Rh5CoAl4 in P4/mmm, (110) surface, 6.3 Å film
functional: vdW-DF
work function Φ: 4.63 eV

Ga5CuTi4 in P4/m, (110) surface, 4.4-Å-thick slab
functional: LDA
work function Φ: 3.88 eV

MgZrNi2, (110) film, about 9 Å thick, with Al for the outermost Mg
functional: vdW-DF-cx
work function Φ: 3.63 eV

ZnAgAu2, (110) surface slab, about 10 Å thick, with cadmium in place of the outermost silver
functional: r²SCAN
work function Φ: 4.44 eV